{"compound": "NbWS₄", "space_group": "P2/m, No. 10", "method": "RPA@r²SCAN", "remark": "doubtful: the cell and its end members may not have kept one structure", "enthalpy of mixing ΔH_mix from the P-3m1 end members NbS₂ and WS₂ [meV/atom]": 3.764}
{"compound": "NbW3S8", "space_group": "C2/m", "method": "r²SCAN+D3(BJ)", "remark": "doubtful: the cell and its end members may not have kept one structure", "enthalpy of mixing ΔH_mix from the P-3m1 end members NbS₂ and WS₂ [meV/atom]": -3.521}